According to evGW0@PBEsol, Sr4SnTe5 in I4/mmm (-1.5% uniaxial strain parallel to [001]) has a calculated smallest direct gap of 1.285 eV.